Task: estimate the PBEsol on HSE06 geometries result for the Ga_In-Mg_In associate in bixbyite In2O3 (charge 0, spin 1/2, on the In site with 6 O at a mean 2.18 Å and the In site with 6 O at a mean 2.19 Å, about C1 symmetry, nucleus: In with 6 O at 2.11 to 2.33 Å, 2.33 Å from the atom with the most spin) (remark: a lower, rearranged state exists).
Answer: ¹¹⁵In nuclear quadrupole coupling constant 166 MHz and atomic spin population (Voronoi partitioning) -0.004 electrons